BEEF-vdW predicts that Y8CP3S4 in R-3m has an electronic DOS in a window of about ±0.4 eV centered on the Fermi energy of 0.280 states/eV per atom.

DFT (r2SCAN) predicts that Ga5N4As in R3m has an electronic DOS in a window of about ±0.4 eV centered on the Fermi energy of 0.090 states/eV per atom.